Crystal	Space group	Case	Method	Remark	Result
monoclinic ZrO2	P21/c	F on O's site next to La on Zr's site, charge +1, spin 1/2, on the O site with 3 Zr at a mean 2.09 Å, about C1 symmetry, nucleus: O with 2 Zr at 2.06 to 2.12 Å, 1 O at 2.10 Å and 1 La at 2.36 Å, with the most spin	HSE	a lower, rearranged state exists	smallest-magnitude principal value of the ¹⁷O hyperfine tensor 20.9 MHz; oxygen-17 hyperfine interaction tensor eigenvalue with the middle absolute value 22.2 MHz; ¹⁷O principal hyperfine coupling constant (largest in magnitude) -218 MHz; core contribution to the ¹⁷O Fermi contact term 68.9 MHz
chlorine-terminated m-HfO2(-111) with a Cl surface density of 9.2 nm⁻²	-	ligand transfer Cl* + Htfac → tfac* + HCl (tfac = trifluoroacetylacetonate), which hands tfac to a top Hf atom (originally bonded to 4 O and 3 Cl), 1.31 nm² cell	HSE06-D3(BJ)//r2SCAN+rVV10	r2SCAN+rVV10 missed its lab check on barriers; a higher saddle may lie on the way; a lower path may exist; includes the strain of a crowded layer	ΔE‡ relative to the adsorbed state 1.51 eV; saddle-point energy relative to the separated reactants 0.93 eV; overall barrier height with desorption, max(E_j − E_i) for state j after state i 1.51 eV
Al2SbAs	P-4m2	interstitial W, an ordered alloy	r2SCAN+rVV10 with HSE06 band edges	a lower state may be missing; spin-orbit coupling matters here, and is left out; less sure for a partly filled d or f shell	(1+/0) thermodynamic transition level above the valence band edge 0.90 eV; (1+/0) thermodynamic transition level below the conduction band edge 0.43 eV
gaseous Ga(CH2tBu)Cl2	-	name: dichloro(neopentyl)gallium	binary-encounter-Bethe (BEB) theory on G0W0 levels//ωB97X-D3(BJ)	not checked against measurements	electron-impact total ionization cross section (TICS) at 12 eV 0.267 Å²; electron-impact total ionization cross section (TICS) at 15 eV 2.88 Å²; electron-impact total ionization cross section (TICS) at 20 eV 8.50 Å²; electron-impact total ionization cross section (TICS) at 30 eV 16.3 Å²; electron-impact total ionization cross section (TICS) at 50 eV 22.4 Å²; electron-impact total ionization cross section (TICS) at 70 eV 23.6 Å²
layered hexagonal (held flat) Al0.75Sc0.25N with O on 6.25% of anion sites and compensating vacancies on 2.08% of cation sites	-	clamped to the wurtzite phase's (0001) plane at +3% biaxial strain, one quasi-random Al35Sc12N45O3 cell	r2SCAN+rVV10	-	effective coordination number of Al 4.2; average bond length l_av of Al 1.918 Å; effective coordination number of Sc 4.7; average bond length l_av of Sc 2.074 Å; effective coordination number of N 4.2; average bond length l_av of N 1.952 Å
GaN	-	Mn_Ga-In_Ga, charge +1, spin 3/2, about C1 symmetry, nucleus: Ga with 4 N at 1.92 to 1.95 Å, 3.26 Å from the atom with the most spin	PBEsol on HSE06 geometries	the isotropic part lacks core polarization	isotropic hf interaction constant a of ⁶⁹Ga 30.4 MHz; ⁶⁹Ga anisotropic hyperfine parameter b (A∥ = a + 2b) 2.19 MHz
pristine (0001) facet of α-phase Al2O3	-	intact adsorbed SnCl4, coverage 0.73 per nm²	r2SCAN on r2SCAN+rVV10 geometries	partly dissociated, with a bond stretched by over 18%; at best metastable, as a reacted form is lower	vacuum-level shift upon adsorption (vs. the adsorbate-free surface) 1.08 eV
amorphous SiOₓ with x = 1.75 (modelled as Si40O70)	-	reaction Si-Si + NH3 → Si-NH2 + H-Si of one molecule with one Si-Si bond, at one 2.3 Å bond picked for a low product, with the attacked Si bonded to 3 O and 1 Si, and the leaving Si to 3 O and 1 Si at angles of 110°, 110° and 111° to the bond, with the molecule beside it, before it reacts	r2SCAN+rVV10	the glass is a bond-switching model	distance between the attacked and leaving Si atoms 2.30 Å; d(Si–N) between the attacked atom and the N from the molecule 2.01 Å; internuclear distance r from the transferred H to the N of the attacking molecule 1.02 Å; distance between the leaving Si and the transferred H 3.32 Å
anatase (TiO2)	-	N_O center, net spin 2 μB at charge +3 and 1 μB at charge +2, in a metastable form at charge +3	r²SCAN	one charge is never the lowest (negative U); a lower electronic state was found; one vibration describes it poorly; such values missed their lab check	effective vibrational quantum ħΩ at charge +3 along the generalized coordinate Q between charge states +3 and +2 24 meV; S (q = +2, from the q = +3 geometry) 45; effective vibrational quantum ħΩ at charge +2 along the generalized coordinate Q between charge states +3 and +2 28 meV
reaction NiCl2* + Al* → AlCl* + NiCl* on Al/Ni-terminated NiAl(110) precovered with 12.8 Al per nm²	-	0.94 nm² cell	harmonic transition-state theory on rev-vdW-DF2	this method missed its lab check on clean surfaces' barriers; it may split as it lands; the surface itself rearranges; the barrier may be too low, as DFT didn't follow the whole path; a lower minimum lies just before the saddle; DFT didn't follow the whole path; may be too fast, as any rise to the separated fragments isn't counted	log₁₀(k_1/s⁻¹), forward step, per site with θ = 1 for each adsorbed reactant, T = 200 °C 13.0; log₁₀(k_1/s⁻¹), forward step, per site with θ = 1 for each adsorbed reactant, T = 300 °C 13.1; log₁₀(k_1/s⁻¹), forward step, per site with θ = 1 for each adsorbed reactant, T = 400 °C 13.1
clean (110) surface of InP	-	etch step XeF2(g) → 2 F (each on 1 In) + Xe (near the surface, with no covalent bond to it) (XeF2 breaking its Xe-F bond), 1.47 nm² cell	r2SCAN+rVV10	-	zero-point energy contribution to the activation energy from the adsorbed state -0.03 eV; ΔZPE‡ (separated reactants → TS) -0.03 eV; zero-point correction to the adsorption energy before reaction 0 eV; ZPVE correction to ΔE_rxn (product relative to separated reactants) -0.01 eV
4H-SiC	-	F_C-B_Si, 4H polytype, charge +1, spin 1/2, on the hexagonal site of Si and the quasi-cubic site of C, about C1 symmetry, nucleus: Si with 4 C at 1.88 to 1.89 Å, 2.9 Å from the atom with the most spin	HSE	this charge is never the stable one	site spin magnetisation (Voronoi-cell integration) 0.029 electrons; site-projected net spin of s character (PAW sphere) 0.005 electrons; p contribution to the site's PAW-sphere spin magnetisation 0.005 electrons; integrated d spin density inside the atomic PAW sphere 0.005 electrons